DFT results

tetragonal Ta4FeCo (I422)
functional: EAM (force field)
G_Hill: 49.62 GPa
E_Hill: 134.6 GPa
single-crystal elastic constant C11: 223.5 GPa
single-crystal elastic constant C12: 169.8 GPa
single-crystal elastic constant C13: 114.2 GPa
single-crystal elastic constant C33: 188.8 GPa

ZrSnO4 (Cmmm), 1 + 1 superlattice
functional: hybrid DFT (HSE06)
hole effective mass mh* harmonically averaged over directions: 1.633 m_0

tetragonal CaPd2SnSi (I4mm)
functional: AM05
DOS near EF (about ±0.4 eV): 0.512 states/eV per atom

AgGa3P2Se2 (P-4m2)
functional: PBEsol+D3(BJ)
remark: doubtful: it includes the strain energy of another functional's geometry
formation energy per atom: -0.3 eV atom⁻¹

monoclinic B4SbAsP2 (Pm), (1,1) superlattice
functional: PBEsol+D3(BJ)
remark: doubtful: it includes the strain energy of another functional's geometry
formation energy per atom: -0.1 eV atom⁻¹

WPt4 (I4/m)
functional: DFT (r2SCAN)
mean atomic volume: 15 Å^3/atom

orthorhombic CaCu2O3 (Pmmn)
functional: hybrid DFT (HSE06)
theoretical bandgap energy: 0.0 eV

tetragonal MnCo2Al4 (P4/mmm)
functional: DFT (PBEsol)
remark: not the ground state
mean atomic volume: 13 Å^3/atom

BaSrAu2Si2 (P-6m2), 4 + 4 superlattice
functional: hybrid DFT (HSE06)
DOS near EF (about ±0.4 eV): 0.476 states/eV per atom

cubic CrCu3 (Pm-3m)
functional: DFT (r2SCAN)
remark: not the ground state; doubtful
mean atomic volume: 13 Å^3/atom

tetragonal TaNbGa (I4mm)
functional: PET-OMat-S (machine-learned potential)
single-crystal elastic constant C44: 80.44 GPa
Poisson's ratio from the Hill-averaged bulk and shear moduli: 0.299
polycrystalline longitudinal sound velocity: 4.912 km/s
polycrystalline transverse sound velocity: 2.630 km/s
θD^el: 337.6 K

Sc3Ru2Fe (Cmmm)
functional: DFT (r2SCAN)
mean atomic volume: 17 Å^3/atom